Compound; Symmetry; Theory; Remark; Hole eff. mass (directional harmonic avg.) [mₑ]
WMoO6; P6/mmm; LDA; doubtful: the gap is so narrow that the bands may be inverted; 1.880
cubic perovskite RbMnF3; Pm-3m, no. 221; PBE; doubtful; 2.764